According to HSE06 (partly with r²SCAN force constants) + T-matrix and Boltzmann transport, Mg on Si's site in zinc-blende GeSi (space group F-43m) (ordered model, charge -2, no free-carrier scattering, 1e20 defects/cm³) (remark: the same calculation in r2SCAN missed its lab check on dopants that give free carriers; the change in the bonds probably reaches beyond the atoms calculated; the real, disordered material conducts heat much less well) has a κ_ph at 300 K for a 20 nm phonon-boundary scattering length of 7.56 W/(m K), a κ_ph at 300 K for a 100 nm phonon-boundary scattering length of 15.2 W/(m K) and a κ_ph at 300 K for a 1000 nm phonon-boundary scattering length of 28.0 W/(m K).
At the r²SCAN + T-matrix and Boltzmann transport level, the Li_i defect in 3C-silicon carbide (space group F-43m, cubic) (charge +1, no free-carrier scattering, 1e20 defects/cm³) (remark: this method missed its lab check on dopants that give free carriers; the defect's scattering is probably a little low; may not be converged in the phonon mesh) shows a LTC at 300 K with the defect modelled as massless and altering only the interatomic force constants of 400 W/(m K).
At the HSE06 (partly with r²SCAN force constants) + T-matrix and Boltzmann transport level, the Fe_C defect in diamond (carbon) (neutral, 1e20 defects/cm³) (remark: the same calculation in r2SCAN missed its lab check; from a small supercell, whose images affect the defect strongly) shows a κ_lat at 300 K with the defects modeled as pure mass disorder of 749 W/(m K) and a κ_L (300 K, defect IFC perturbation only) of 1160 W/(m K).
At the r²SCAN + T-matrix and Boltzmann transport level, the C_i defect in aluminum nitride (AlN) (charge -2, no free-carrier scattering, 1e20 defects/cm³, averaged over directions) (remark: this method missed its lab check on dopants that give free carriers; the defect's scattering is probably a little low) shows a LTC at 300 K with the defect modelled as massless and altering only the interatomic force constants of 148 W/(m K).
According to r²SCAN + T-matrix and Boltzmann transport, the Cu_i defect in monoclinic gallium oxide (charge +1, no free-carrier scattering, averaged over directions) (remark: this method missed its lab check on dopants that give free carriers; the defect's scattering is probably a little low) has a phonon thermal conductivity at 300 K and a defect density of 1 × 10¹⁷ cm⁻³ of 18.7 W/(m K), a lattice thermal conductivity at 300 K for a defect concentration of 1 × 10¹⁸ cm⁻³ of 18.7 W/(m K), a 300 K lattice thermal conductivity at a defect density of 1E19 cm-3 of 18.3 W/(m K), a lattice heat conductivity for 1 × 10²⁰ defects per cubic centimetre at 300 K of 15.5 W/(m K) and a lattice thermal conductivity (LTC) with 1 × 10^21 defects/cm^3 at T = 300 K of 8.79 W/(m K).
According to r²SCAN + T-matrix and Boltzmann transport, B on Ga's site in ZnInGaO4 (space group R3m) (ordered model, charge +2, B relaxed off the site, no free-carrier scattering, 1e20 defects/cm³, averaged over directions) (remark: this method missed its lab check on dopants that give free carriers; the defect's scattering is probably a little low; the real, disordered material conducts heat much less well) has a κ_L (300 K, defect IFC perturbation only) of 16.1 W/(m K).
At the r²SCAN + T-matrix and Boltzmann transport level, the Mo_i defect in gallium arsenide (GaAs) (neutral, 1e20 defects/cm³) (remark: this method missed its lab check) shows a κ_ph at 300 K for a 20 nm phonon-boundary scattering length of 4.90 W/(m K), a κ_ph at 300 K for a 100 nm phonon-boundary scattering length of 8.79 W/(m K) and a κ_ph at 300 K for a 1000 nm phonon-boundary scattering length of 14.7 W/(m K).
According to HSE06 (partly with r²SCAN force constants) + T-matrix and Boltzmann transport, C on Si's site in beta-Si3N4 (space group P63/m) (charge -2, C relaxed off the site, no free-carrier scattering, 1e20 defects/cm³, averaged over directions) (remark: the same calculation in r2SCAN missed its lab check on dopants that give free carriers; the defect's scattering is probably a little low; this method makes the pure crystal's conductivity far too high) has a κ_ph at 300 K for a 20 nm phonon-boundary scattering length of 18.2 W/(m K), a κ_ph at 300 K for a 100 nm phonon-boundary scattering length of 36.9 W/(m K) and a κ_ph at 300 K for a 1000 nm phonon-boundary scattering length of 71.7 W/(m K).
According to r²SCAN + T-matrix and Boltzmann transport, F on O's site in bixbyite In2O3 (space group Ia-3) (charge +1, no free-carrier scattering, 1e20 defects/cm³) (remark: this method missed its lab check on dopants that give free carriers; the defect's scattering is probably a little low; the change in the bonds probably reaches beyond the atoms calculated) has a κ_L (300 K, defect IFC perturbation only) of 13.1 W/(m K).
According to r²SCAN + T-matrix and Boltzmann transport, the S_O defect in monoclinic hafnium oxide (threefold O site, neutral, S relaxed off the site, averaged over directions) (remark: this method missed its lab check; the host's anharmonic force constants fit less well than usual) has a phonon thermal conductivity at 300 K and a defect density of 1 × 10¹⁷ cm⁻³ of 13.0 W/(m K), a lattice thermal conductivity at 300 K for a defect concentration of 1 × 10¹⁸ cm⁻³ of 13.0 W/(m K), a 300 K lattice thermal conductivity at a defect density of 1E19 cm-3 of 12.8 W/(m K), a lattice heat conductivity for 1 × 10²⁰ defects per cubic centimetre at 300 K of 11.0 W/(m K) and a lattice thermal conductivity (LTC) with 1 × 10^21 defects/cm^3 at T = 300 K of 6.40 W/(m K).
At the HSE06 (partly with r²SCAN force constants) + T-matrix and Boltzmann transport level, the H_i defect in silicon (Si) (charge -1, no free-carrier scattering, 1e20 defects/cm³) (remark: the same calculation in r2SCAN missed its lab check on dopants that give free carriers; from a small supercell, whose images affect the defect strongly) shows a LTC at 300 K with the defect modelled as massless and altering only the interatomic force constants of 130 W/(m K).
At the HSE06 (partly with r²SCAN force constants) + T-matrix and Boltzmann transport level, Ni on Mg's site in MgO (space group Fm-3m) (charge +2, no free-carrier scattering, 1e20 defects/cm³) (remark: the same calculation in r2SCAN missed its lab check on dopants that give free carriers; the defect's scattering is probably a little low) shows a κ_L (300 K, defect IFC perturbation only) of 46.2 W/(m K).
At the PBEsol (partly with r²SCAN force constants) + T-matrix and Boltzmann transport level, Cu on Al's site in zinc-blende AlP (space group F-43m) (charge -2, no free-carrier scattering) (remark: the same calculation in r2SCAN missed its lab check on dopants that give free carriers; the defect's scattering is probably a little low) shows a phonon thermal conductivity at 300 K and a defect density of 1 × 10¹⁷ cm⁻³ of 82.5 W/(m K), a lattice thermal conductivity at 300 K for a defect concentration of 1 × 10¹⁸ cm⁻³ of 81.0 W/(m K), a 300 K lattice thermal conductivity at a defect density of 1E19 cm-3 of 71.3 W/(m K), a lattice heat conductivity for 1 × 10²⁰ defects per cubic centimetre at 300 K of 44.4 W/(m K) and a lattice thermal conductivity (LTC) with 1 × 10^21 defects/cm^3 at T = 300 K of 18.9 W/(m K).
According to r²SCAN + T-matrix and Boltzmann transport, the Ce_Al defect in α-alumina (space group R-3c, rhombohedral) (charge +1, no free-carrier scattering, 1e20 defects/cm³, averaged over directions) (remark: this method missed its lab check on dopants that give free carriers; the defect's scattering is probably a little low; may not be converged in the phonon mesh) has a κ_ph at 300 K for a 20 nm phonon-boundary scattering length of 10.4 W/(m K), a κ_ph at 300 K for a 100 nm phonon-boundary scattering length of 15.5 W/(m K) and a κ_ph at 300 K for a 1000 nm phonon-boundary scattering length of 21.4 W/(m K).
At the PBEsol (partly with r²SCAN force constants) + T-matrix and Boltzmann transport level, the B_i defect in gallium nitride (GaN) (charge +3, no free-carrier scattering, 1e20 defects/cm³, averaged over directions) (remark: the same calculation in r2SCAN missed its lab check on dopants that give free carriers; the defect's scattering is probably a little low; from a small supercell, whose images affect the defect strongly; rough, as an atom is too loosely held to be harmonic; the force constants are rough) shows a LTC at 300 K with the defect modelled as massless and altering only the interatomic force constants of 45.2 W/(m K).
According to r²SCAN + T-matrix and Boltzmann transport, Li on Ge's site in diamond-cubic Ge (space group Fd-3m) (charge -1, 2 unpaired electrons, no free-carrier scattering, 1e20 defects/cm³) (remark: this method missed its lab check on dopants that give free carriers; leaves out scattering by the defect's spin or reorientation; rough, as its electronic state depends on the k-points; rough, as an atom is too loosely held to be harmonic) has a κ_lat at 300 K with the defects modeled as pure mass disorder of 51.1 W/(m K) and a κ_L (300 K, defect IFC perturbation only) of 22.6 W/(m K).
At the r²SCAN + T-matrix and Boltzmann transport level, the Bi_Zn defect in zinc oxide (ZnO) (charge +1, no free-carrier scattering, 1e20 defects/cm³, averaged over directions) (remark: this method missed its lab check on dopants that give free carriers) shows a κ_lat at 300 K with the defects modeled as pure mass disorder of 29.7 W/(m K).